Simulation summary

HISS run on regular Si-Si bond with added H and Cl near the interface of nitrided SiO2 on Si(001), in the silicon, 1.2 Å away from interface 1 (remark: one site in one model; not checked against measurements) finished: E_b (>0 bound, free-atom H and Cl reference), q = 0 conserved = 4.50 eV, binding energy (positive if bound) relative to a free H atom and a free Cl atom (Fermi level at the VBM of Si) = 4.50 eV, binding energy (positive if bound) relative to a free H atom and a free Cl atom (Fermi level at mid-gap of Si) = 4.50 eV, binding energy (positive if bound) relative to a free H atom and a free Cl atom (Fermi level at the CBM of Si) = 4.50 eV